the Rh-Au-Cu compound RhAuCu2 in P4/mmm was studied in DFT (LDA), where its elastic tensor component C44 equals 117.8 GPa.
Within DFT-HSE06, Pb2TiSnO6 (lead titanium tin oxide) in P4/mmm is found to have an elastic tensor component C44 of 98.31 GPa, a Poisson's ratio (Hill) of 0.276, a longitudinal sound velocity v_l (polycrystalline) of 5.966 km s⁻¹, a S-wave velocity of the polycrystalline material of 3.321 km s⁻¹ and a Debye temperature from elastic constants of 470.9 K.
the La-Ti-Ir-Ga compound LaTiIr2Ga in I-4m2 was studied in PET-OMat-S (machine-learned potential), where its elastic tensor component C44 equals 16.51 GPa, its Poisson's ratio (Hill) equals 0.419, its longitudinal sound velocity v_l (polycrystalline) equals 3.840 km s⁻¹, its S-wave velocity of the polycrystalline material equals 1.430 km s⁻¹ and its Debye temperature from elastic constants equals 179.3 K.
the Mg-Ta-Pt compound MgTaPt2 in P4/mmm was studied in MACE-MPA-0 (machine-learned potential), where its elastic tensor component C44 equals 100.6 GPa, its Poisson's ratio (Hill) equals 0.291, its longitudinal sound velocity v_l (polycrystalline) equals 4.044 km s⁻¹, its S-wave velocity of the polycrystalline material equals 2.197 km s⁻¹ and its Debye temperature from elastic constants equals 288.6 K.
the Sc-Cu compound ScCu5 in P6/mmm was studied in PET-MAD-S 1.6 (machine-learned potential), where its elastic tensor component C44 equals 50.57 GPa and its Poisson's ratio (Hill) equals 0.293.
B6C3LaPu2 in R-3m was studied in PET-OMat-S (machine-learned potential) (remark: not the ground state), where its elastic tensor component C44 equals 91.35 GPa, its ω_max(Γ) of the simulation cell equals 1355 cm-1, its ΔH_mix relative to PuB2C (R-3m) and LaB2C (R-3m) equals 5.070 meV atom⁻¹, its Poisson's ratio (Hill) equals 0.179, its longitudinal sound velocity v_l (polycrystalline) equals 5.769 km s⁻¹ and its S-wave velocity of the polycrystalline material equals 3.606 km s⁻¹.
Within MACE-MPA-0 (machine-learned potential), La2YNi2B2N3 in I4/mmm is found to have an elastic tensor component C44 of 73.62 GPa, a Poisson's ratio (Hill) of 0.279, a longitudinal sound velocity v_l (polycrystalline) of 5.632 km s⁻¹, a S-wave velocity of the polycrystalline material of 3.119 km s⁻¹ and a Debye temperature from elastic constants of 433.2 K.
Within PET-OMAD-S (machine-learned potential), VWTaC3 (vanadium tungsten tantalum carbide) in P3m1 is found to have an elastic tensor component C44 of 200.2 GPa, a Poisson's ratio (Hill) of 0.291, a longitudinal sound velocity v_l (polycrystalline) of 6.465 km s⁻¹, a S-wave velocity of the polycrystalline material of 3.509 km s⁻¹ and a Debye temperature from elastic constants of 540.9 K.
Within SevenNet-l3i5 (machine-learned potential), Sc4Rh3Cu in P4/mmm is found to have an elastic tensor component C44 of 35.39 GPa, a Poisson's ratio (Hill) of 0.382, a longitudinal sound velocity v_l (polycrystalline) of 4.905 km s⁻¹, a S-wave velocity of the polycrystalline material of 2.142 km s⁻¹ and a Debye temperature from elastic constants of 280.0 K.
the Co-Ag-Cu compound Co3AgCu3 in R3m was studied in EAM (force field), where its elastic tensor component C44 equals 27.58 GPa, its Poisson's ratio (Hill) equals 0.373, its longitudinal sound velocity v_l (polycrystalline) equals 4.490 km s⁻¹, its S-wave velocity of the polycrystalline material equals 2.021 km s⁻¹ and its Debye temperature from elastic constants equals 292.3 K.
Cs3Ag3P2 in R-3m was studied in PET-OMat-S+D3(BJ) (machine-learned potential), where its elastic tensor component C44 equals 6.11 GPa, its Poisson's ratio (Hill) equals 0.375, its longitudinal sound velocity v_l (polycrystalline) equals 2.300 km s⁻¹, its S-wave velocity of the polycrystalline material equals 1.029 km s⁻¹ and its Debye temperature from elastic constants equals 109.9 K.
the La-Cu-In compound LaCuIn3 in I4mm was studied in PET-OMAD-S (machine-learned potential), where its elastic tensor component C44 equals 31.89 GPa, its Poisson's ratio (Hill) equals 0.310, its longitudinal sound velocity v_l (polycrystalline) equals 3.633 km s⁻¹, its S-wave velocity of the polycrystalline material equals 1.905 km s⁻¹ and its Debye temperature from elastic constants equals 222.2 K.
Sr2MgS3 (strontium magnesium sulfide) in P-3m1 was studied in PET-OMat-S (machine-learned potential), where its elastic tensor component C44 equals 36.00 GPa, its Poisson's ratio (Hill) equals 0.270, its longitudinal sound velocity v_l (polycrystalline) equals 5.268 km s⁻¹, its S-wave velocity of the polycrystalline material equals 2.957 km s⁻¹ and its Debye temperature from elastic constants equals 338.3 K.
Within PET-MAD-S 1.6 (machine-learned potential), MgPd5Al4 in P4/mmm is found to have an elastic tensor component C44 of 83.54 GPa, a Poisson's ratio (Hill) of 0.331, a longitudinal sound velocity v_l (polycrystalline) of 5.041 km s⁻¹, a S-wave velocity of the polycrystalline material of 2.535 km s⁻¹ and a Debye temperature from elastic constants of 346.6 K.
K3Ag3As2 (potassium silver arsenide) in R-3m was studied in PET-OMat-S (machine-learned potential), where its elastic tensor component C44 equals 9.76 GPa, its Poisson's ratio (Hill) equals 0.330, its longitudinal sound velocity v_l (polycrystalline) equals 2.821 km s⁻¹, its S-wave velocity of the polycrystalline material equals 1.420 km s⁻¹ and its Debye temperature from elastic constants equals 154.4 K.
Br6KMgSb in P312 was studied in DFT-HSE06, where its elastic tensor component C44 equals 4.94 GPa, its Poisson's ratio (Hill) equals 0.314, its longitudinal sound velocity v_l (polycrystalline) equals 2.447 km s⁻¹, its S-wave velocity of the polycrystalline material equals 1.275 km s⁻¹ and its Debye temperature from elastic constants equals 128.9 K.